crystal	symmetry	system	method	remark	result
gas-phase reaction Al(CH3CH(CH3)O)(CH3)2 → Al(CH3)3 + CH3CHO	-	-	optB88-vdW//PBE0-D3(BJ)	not checked against measurements	reaction enthalpy at 298 K 172.1 kJ/mol
reaction Ni(iPr-amd)2* → Ni(CH3CH(CH3)NC(CH3)NC(CH3)CH3)(iPr-amd)* + H* on Al/Ni-terminated NiAl(110) precovered with 0.6 iPr-amd per nm²	-	1.64 nm² cell, iPr-amd: N,N'-diisopropylacetamidinate	optB88-vdW//rev-vdW-DF2	the same calculation in rev-vdW-DF2 missed its lab check on clean surfaces' barriers; the clean surface was searched harder than the layer; it binds differently on the clean surface	energy of the transition state less that on the clean surface, both relative to the gas 0.82 eV
interstitial H near the interface of Si4O5N2 on Si(001)	-	5.5 Å into the Si from interface 1, bonded to 2 Si at charge +1, bonded to 1 Si at charge -1	HSE06	one site in one model; a metastable level; this method missed its lab check	vertical level above valence band of Si (charge +1 to 0) 1.00 eV; relaxation energy after the vertical transition (charge +1 to 0) 0.10 eV; vertical level above valence band of Si (charge 0 to +1) 0.81 eV; relaxation energy after the vertical transition (charge 0 to +1) 0.10 eV; mass-weighted displacement ΔQ between the charge states (+1/0) 1.3 amu^½ Å
cubic diamond (carbon)	-	Cu on a lattice site	HSE06	this method missed its lab check on levels	emission width at 300 K (hole capture at charge -1) 0.32 eV
ZrSiO$_4$ in non-crystalline form	-	reaction Zr-O + H2O → Zr-OH + H-O of one molecule with one Zr-O bond, at one 2.23 Å bond picked as typical, with the attacked Zr bonded to 7 O, and the leaving O to 4 Zr at angles of 97°, 109° and 140° to the bond, in the product	r²SCAN+rVV10	a learned potential made the glass; other bonds change too; the attacked bond doesn't fully break	distance from the attacked Zr to the leaving O 2.30 Å; distance from the attacked Zr to the molecule's O 2.41 Å; distance from the molecule's O to the transferred H 2.30 Å; distance from the leaving O to the transferred H 1.00 Å
the gas-phase dissociation TeHBr⁻ → TeBr⁻ + H	-	-	ωB97M-V//ωB97X-D3(BJ)	not checked against measurements	dissociation energy at 0 K 2.04 eV
(CH₃)₂NNH₂ on Ir(111)	-	-	RPBE//rev-vdW-DF2	the same calculation in rev-vdW-DF2 missed its lab check	adsorption energy (negative if bound) -0.47 eV; formation energy (against CH4(g), NH3(g) and H2(g)) 3.44 eV
gas-phase ligand exchange Ru(Me-amd)2(CO)2 + Al(CH3)3 → Ru(Me-amd)(CH3)(CO)2 + Al(Me-amd)(CH3)2	-	Me-amd: N,N'-dimethylacetamidinate	ωB97M-V//ωB97X-D3(BJ) (ωB97X-V for some structures)	not checked against measurements	reaction enthalpy at 298 K -62.1 kJ/mol; Gibbs energy of reaction at 100 °C and 1 bar -65.6 kJ/mol; Gibbs energy of reaction at 200 °C and 1 bar -67.9 kJ/mol; Gibbs energy of reaction at 300 °C and 1 bar -70.3 kJ/mol; Gibbs energy of reaction at 400 °C and 1 bar -72.9 kJ/mol
bare Ru(0001)	-	isopropoxodimethylaluminium adsorbed on a full inhibitor layer of acetic acid (bound by AcOH → C2H3O2* + ½ H2; 7.6 per nm²), 1.57 nm² cell	r²SCAN+rVV10	the inhibitors move aside, over an unknown barrier	shortest distance from the molecule's Al to an inhibitor's O 1.84 Å; height of the precursor's Al above the undisturbed layer's top heavy atom 1.8 Å; net Bader charge of the adsorbed molecule 0.01 e
splitting of SiH$_3$SiHSiH$_3$* into SiH$_3$SiH* and SiH$_3$* on the NiSi$_2$(111) surface with silicon as the outermost layer	-	-	r²SCAN+rVV10//rev-vdW-DF2	not checked against measurements	reaction energy (each species adsorbed separately) -0.39 eV
ZnInGaO$_4$ (IGZO)	R3m, No. 160	Cd replacing In	HSE06	-	distance from the Cd atom to its nearest neighbour, O (charge +1) 2.18 Å; displacement of the Cd atom from the lattice site (charge +1) 0.01 Å; distance from the Cd atom to its nearest neighbour, O (charge 0) 2.20 Å; displacement of the Cd atom from the lattice site (charge 0) 0.01 Å; distance from the Cd atom to its nearest neighbour, O (charge -1) 2.29 Å; displacement of the Cd atom from the lattice site (charge -1) 0.03 Å
CH$_2$CCHC(CH$_2$)OH on the silicon-terminated PtSi(011) surface, Miller index referred to axes b < a < c	-	-	rev-vdW-DF2	-	shortest bond from adsorbate C to surface Si 1.89 Å; longest C-C bond length within the adsorbate 1.49 Å; C-O bond length within the adsorbate 1.37 Å
pseudomorphic Ir on V(100)	-	-	rev-vdW-DF2	the same calculation in r2SCAN+rVV10 missed its lab check on wetting	energy per atom to add monolayer 1 from the unstrained bulk metal (negative if it wets) -1.09 eV; energy per atom to add monolayer 2 from the unstrained bulk metal 1.18 eV; energy per atom to add monolayer 3 from the unstrained bulk metal 0.04 eV; change in surface energy from the first monolayer, against the bulk metal -1.96 J/m²; binding energy per atom of the first monolayer against free atoms (positive if bound) 8.79 eV; energy per atom to bury the first monolayer under the substrate's top layer 0.19 eV
densified a-SiO$_2$ with one extra Na atom	-	defect charge +1, ensemble average over cells	DD-PBE0 on r²SCAN geometries	not checked against measurements; the glass is a bond-switching model	barrier to migrate 10 Å from its lowest site 0.90 eV
non-crystalline Al$_2$O$_3$ bearing 7.2 fluorine atoms per nm²	-	etch step HF(g) → F (on 1 Al) + H (on 1 O) (HF splitting its H-F bond, starting over Al and O), in-plane cell area of 1.11 nm²	HSE06-D3(BJ)//r²SCAN+rVV10	one patch of a glass that a learned potential made; the product has a lower form; the surface is metastable, as it has a lower form	calculated gap of the thin slab with its surface states (with the products adsorbed) 5.68 eV
exchange reaction HF + [VO$_2$F(OH)]⁻ ⇌ H$_2$O + [VO$_2$F$_2$]⁻ in aq. solution	-	-	ωB97M-V/SMD//B3LYP-D4 with 12 explicit outer waters	not checked against measurements, and ωB97M-V/SMD's mean absolute error on binding constants is 1.8 log units	log10 of the equilibrium constant at 25 °C 1.3; standard Gibbs energy of reaction at 25 °C -7.7 kJ/mol
the gas-phase dissociative electron attachment e⁻ + MgCl(NEt2) → MgCl + NEt2⁻	-	-	PBE0-D3(BJ)//ωB97X-D3(BJ)	not checked against measurements	thermochemical threshold energy at 0 K 2.24 eV
AlN(0001), with NH2 on three in four of the top Al atoms and NH3 on the rest	-	surface N atom (bonded to H and Al, and to C of the adsorbate; accepting 2 H bonds from N, donating an H bond to N; level with the adsorbate-free surface's top heavy atom) beside reacted CF2 (turned into CHF2 (with H from the slab, on N)), coverage 1.00 per nm²	r²SCAN+rVV10	the slab has an unscreened polarization field; other products may be lower	bond length N-H 1.03 Å; bond length N-Al 1.88 Å; bond length N-C (to the adsorbate) 1.36 Å; shortest hydrogen-bond length from H to its acceptor (accepted from N) 2.26 Å; hydrogen-bond length from H to its acceptor (donated to N) 2.00 Å
Ta(NMe2)5 adsorbed on dried amorphous SiO2, with strained, exposed Si and 1.4 free OH per nm²	-	intact molecule, surface coverage 0.69 nm^-2	RPBE-D3//r²SCAN+rVV10	the same calculation in r2SCAN+rVV10 missed its lab check; one small patch, and a learned potential made the glass; the surface is metastable, as it has a lower form; at best metastable, as a reacted form is lower in r2SCAN+rVV10	adsorption energy (negative if bound) -1.30 eV
gaseous Ru(allyl)I(CO)2	-	name: (allyl)dicarbonyliodoruthenium	binary-encounter-Bethe (BEB) theory on Hartree-Fock orbitals with an ωB97M-V threshold	not checked against measurements; Hartree-Fock's electronic state may differ from DFT's	peak total electron-impact ionization cross section 21.9 Å²; electron energy at the peak of the ionization cross section 74 eV
Si(001) 2x1 (rest of the surface covered with Cl)	-	reaction Ge2H6(g) → Ge2H5* + H* (dissociative adsorption) at the two atoms of one dimer (bare Si and bare Si), simulation cell of area 2.36 nm²	RPBE//r²SCAN+rVV10	r2SCAN+rVV10 missed its lab check on barriers	activation barrier (from the adsorbed state) 0.27 eV; transition-state energy (relative to the separated reactants) 0.21 eV; reverse barrier 1.98 eV
Pca2₁ ZrO$_2$ with 6.25% Al on cation sites, compensated by vacancies on 1.56% of O sites	-	fully relaxed Zr$_{30}$Al$_2$O$_{63}$ supercell, one special quasi-random structure	LDA	not checked against measurements	lattice constant a 5.190 Å; lattice constant b 5.000 Å; lattice constant c 5.020 Å
wurtzite AlN doped with 25% In on the cation sites, with the dopants aligned in continuous columns along the c axis	-	no applied stress or strain, Al$_{36}$In$_{12}$N$_{48}$ cell, mono-domain	r²SCAN+rVV10	not checked against measurements	piezoelectric constant e33 1.39 C/m²; piezoelectric constant e31 -0.60 C/m²; piezoelectric constant e15 -0.36 C/m²; piezoelectric constant e31,f of a clamped film -1.02 C/m²
Ti + V system (two neutral atoms in free space)	-	lowest state found, referenced to the free atoms	scalar-relativistic MP2	not checked against measurements; far from CCSD(T), as second order isn't enough	interaction energy (1.1 Å apart) 29.71 eV; interaction energy (1.2 Å apart) 14.02 eV; interaction energy (1.3 Å apart) 5.644 eV; interaction energy (1.4 Å apart) -1.449 eV